DFT results

Crystal  Case  Theory  Remark  Standard Gibbs energy change at 25 °C [kJ mol⁻¹]
aqueous conversion of [Ni(NH3)(OH)(H2O)4]⁺ (octahedral, triplet) to [Ni(NH3)(OH)(H2O)3]⁺ (square pyramidal, triplet)  liquid water as the balancing species  PBE0-D3(BJ)/SMD//B3LYP-D4 with no outer waters  not checked against measurements  4.2
aqueous conversion of [VO(OH)3] (tetrahedral, singlet) to [VO(OH)3(H2O)] (trigonal bipyramidal, singlet)  liquid water as the balancing species  LC-ωPBE-D3(BJ)/SMD//B3LYP-D4 with no outer waters  not checked against measurements  21.4
conversion of singlet octahedral [MgCl(H2O)5]⁺ to singlet trigonal bipyramidal [MgCl(H2O)4]⁺ in aqueous solution  liquid water as the balancing species  LC-ωPBE-D3(BJ)/SMD//B3LYP-D4 with no outer waters  not checked against measurements  10.6
aqueous conversion of [In(C5H5N)(H2O)5]³⁺ (octahedral, singlet, ligand bound by 1 ring N) to [In(C5H5N)(H2O)6]³⁺ (pentagonal bipyramidal, singlet, ligand bound by 1 ring N)  balanced by liquid water; ligand, in any protonation state: pyridine  LC-ωPBE-D3(BJ)/SMD//B3LYP-D4 with no outer waters  not checked against measurements  25.9